Simulation summary

compound; symmetry; case; functional; remark; result
Ag2S3Te; Cc; (010) face, 11.4 Å film; GGA-PBEsol; -; surface formation energy 0.29 J/m2
wurtz-stannite Ag2GeHgS4; Pmn21; -; MACE-MPA-0 (machine-learned potential); -; B0 50 GPa
Pb5Sn3Te8; Cmmm; neutral tellurium vacancy (V_Te) (site 1 of 5), 32-atom cell, from the pure elements; optB86b-vdW; doubtful: it includes the strain energy of another functional's geometry; formation energy 2.21 eV
Fe3Pt; Pm-3n; neutral iron-on-platinum antisite defect (Fe_Pt), 32-atom cell; r2SCAN+rVV10; -; "density of states within about 0.4 eV of the Fermi energy 0.485 states/eV per atom; spin polarisation near the Fermi level -45.41 %; net spin magnetization integrated over the cell 75.45 μ_B; max. atomic spin moment ms 3.064 μ_B"
Cr5Ir4; I4/mmm; -; mBEEF; -; density of states within about 0.4 eV of the Fermi energy 1.150 states/eV per atom
MgScZnIn; F-43m; -; rMS-RPBEl; -; "density of states within about 0.2 eV of the Fermi energy 0.352 states/eV per atom; Fermi-surface average of vF 5.700 10⁵ m/s"
Fe6Co5Ni; -; (10-10) film, about 10 Å thick ({211} on the underlying cubic axes); HSE12s; -; net magnetic moment μ 2.53 Bohr magnetons per atom
CuPt-ordered AsGa2P; -; neutral gallium-on-phosphorus antisite defect (Ga_P), 28-atom cell, from the pure elements; GGA-PBEsol; -; formation energy 2.33 eV
Hf4N4V; I4/m; (100) face, 13.8 Å film; HSE; -; theoretical band gap Eg 0.00 eV
AuAsTe4; C2/m; -; BLYP; -; density of states within about 0.2 eV of the Fermi energy 0.512 states/eV per atom
CuMg11Y; C2/m; lithium dopant on a magnesium site (Li_Mg) (next to 1 Cu, 9 Mg and 2 Y), 4.55% Li; GGA-PBEsol; -; density of states within about 0.4 eV of the Fermi energy 0.459 states/eV per atom
AgAlCo2; P3m1; (11-20) face, 8.1 Å film; GGA-PBEsol; -; theoretical band gap Eg 0.00 eV
Ti3AlC; Pm-3m; Nb substituting for Al, 14.3% Nb; HSE; -; density of states within about 0.4 eV of the Fermi energy 0.419 states/eV per atom
CSi; -; phosphorus dopant on a silicon site (P_Si) in a sheet, 4.17% P; HISS; -; ionisation energy 3.43 eV
Pb3O4; Pbam; Ge substituting for Pb (site 2 of 2), 1 in 12; rSCAN; doubtful: it includes the strain energy of another functional's geometry; ΔE_sub 0.45 eV
Cu2Si2U; I4/mmm; lanthanum dopant on a uranium site (La_U), 1 in 5; rVV10; -; "density of states within about 0.4 eV of the Fermi energy 0.884 states/eV per atom; spin polarisation near the Fermi level 65.20 %; net spin magnetization integrated over the cell 9.819 μ_B; max. atomic spin moment ms 2.126 μ_B"
In10Sn4Bi; I4/m; (100) surface, 11.2 Å film; r2SCAN+SOC; doubtful: it includes the strain energy of another functional's geometry; surface formation energy 0.34 J/m2
Mg3N3W; Cmcm; (001) face, 4.4 Å film; r2SCAN+D3(BJ)-ATM+SOC; -; electron affinity χ 2.71 eV
Gd2Ge2O7; C2/m; (110) face, 11.1 Å film; HSEsol; doubtful: it includes the strain energy of another functional's geometry; surface formation energy 0.97 J/m2
CuLaO3; Ama2; (010) face, 12.7 Å film; GGA-PBEsol; -; electron affinity χ 4.12 eV
CaFe4La3O12; Pm; neutral oxygen vacancy (V_O) (site 5 of 8), 40-atom cell, from the pure elements; r2SCAN+rVV10; doubtful: it includes the strain energy of another functional's geometry; formation energy 3.59 eV
S2Sn; C2/m; tellurium dopant on a sulfur site (Te_S), 1 in 24; r2SCAN+D3(BJ); -; "a-axis lattice constant 10.74 Å; unit-cell parameter b 6.466 Å; unit cell dimension c 6.321 Å; mean dopant-site bond length (CN = 2) 2.732 Å; relative change in mean atomic volume 2.331 %"
ZrPbO4; I41/a; (110) surface, 3.7 Å film; SOGGA; -; ionisation energy 6.55 eV
CuTaZn2; P4mm; lithium dopant on a zinc site (Li_Zn) (next to 4 Ta and 8 Zn), 1 in 16; r²SCAN; -; ΔE_sub 0.46 eV
KNbO3; Amm2; Se substituting for Nb, 1 in 6; GGA-PBEsol; doubtful: the cell isn't fully relaxed; ΔE_sub 8.66 eV
MoN2Zr; R-3; niobium dopant on a zirconium site (Nb_Zr) (site 2 of 2), 1 in 12; r²SCAN; -; "a-axis lattice constant 5.140 Å; unit cell dimension c 17.39 Å; mean dopant-site bond length (CN = 6) 2.223 Å; relative change in mean atomic volume -0.577 %"
Br2Cl4KMoRb; C2; -; optPBE-vdW; -; net magnetic moment μ 0.22 Bohr magnetons per atom
As2In7P4Sb; Cm; neutral indium-on-phosphorus antisite defect (In_P) (site 4 of 4), 42-atom cell; LDA; doubtful; net spin magnetization integrated over the cell 0.000 μ_B
Al2AsInSb2; Imm2; (010) face, 19.4 Å film; PBEsol+SOC; -; electron affinity χ 4.24 eV
AgCuNi6; P-1; -; PBEsol+DMFT; -; "highest long-lived on-site d-electron moment in the paramagnetic (PM) phase 0.370 μ_B; largest instantaneous d-electron local moment 1.024 μ_B; mass enhancement m*/m 2.500"
Mg2Nb2O7; C2/m; (110) surface, 15.5 Å film; GGA-PBEsol; -; surface formation energy 0.77 J/m2
Ta4V2C3; P3m1; Mn substituting for Ta (site 3 of 4), 1 in 16; HISS; doubtful; net spin magnetization integrated over the cell 3.484 μ_B